tetragonal InZn$_3$Ag$_{12}$ (P4/mmm, no. 123) was studied in DFT (r2SCAN), where its interband ε2 (3 eV) equals 3.2 and its interband ε2 (5 eV) equals 3.6. Within DFT (r2SCAN), Pd2AgAu9 (P4/mmm) is found to have a shear modulus of 23.5 GPa, a Young's modulus of 66.9 GPa, a Poisson ratio of 0.43, a density of 17 g/cm³, a hydrostatic bulk modulus of 152 GPa and a universal anisotropy index of 1.0. Within DFT (r2SCAN), LuMo6S8 (R-3) is found to have a reflectance (450 nm) of 39 %, a reflectance (550 nm) of 47 %, a reflectance (633 nm) of 47 % and a reflectance (650 nm) of 46 %. Within r2SCAN+rVV10, RbK4CuAs2 (P63/mmc) is found to have an electron mass (in the ab plane) of 0.30 m_e and an electron mass (along c) of 0.19 m_e. Within r2SCAN+U, V5W3O20 (P-1) is found to have a mean Bader basin volume (V) of 7.1 Å³, a mean Bader basin volume (W) of 9.1 Å³ and a mean Bader basin volume (O) of 14.2 Å³. monoclinic GaZn$_4$Ag (C2/m, no. 12) was studied in DFT (r2SCAN), where its mean Bader basin volume (Ag) equals 18.6 Å³, its mean Bader basin volume (Zn) equals 14.6 Å³ and its mean Bader basin volume (Ga) equals 16.7 Å³. Within r2SCAN+U, Na₂CoGeO₄ (Pc) is found to have a magnetic moment of 0.38 μB/atom. Within DFT (r2SCAN), cubic SnFe$_4$Zr (F-43m, no. 216) is found to have a bulk modulus of 120 GPa. Within DFT (r2SCAN), monoclinic AlAu (P2$_1$/m, no. 11) is found to have a mean Bader basin volume (Au) of 26.9 Å³ and a mean Bader basin volume (Al) of 7.3 Å³. Within r2SCAN+U, tetragonal MoFr$_2$OF$_5$ (I4mm, no. 107) is found to have a formation energy of -2.85 eV/atom. Within r2SCAN+rVV10, monoclinic C$_{10}$H$_{10}$ClNO (P2$_1$, no. 4) is found to have a shear modulus of 3.5 GPa, a Young's modulus of 9.8 GPa, a Poisson ratio of 0.38, a density of 1.46 g/cm³, a hydrostatic bulk modulus of 13.3 GPa and a universal anisotropy index of 11. Within r2SCAN+rVV10, orthorhombic Y$_4$LaSb$_5$ (Immm, no. 71) is found to have an interband ε2 (0.5 eV) of 1.3, an interband ε2 (0.75 eV) of 2.6, an interband ε2 (1 eV) of 10, an interband ε2 (1.25 eV) of 15, an interband ε2 (1.5 eV) of 13 and an interband ε2 (2 eV) of 11.